DFT results

4H-SiC (P63mc), silicon vacancy defect (Vac_Si), polytype: 4H, defect charge: -1, total spin: 3/2, Si site: hexagonal, approx. defect point group: C3v | DD-PBE0 on HSE06 geometries | summed spin population Σρ(C) 2.83 electrons | summed spin population Σρ(Si) 0.17 electrons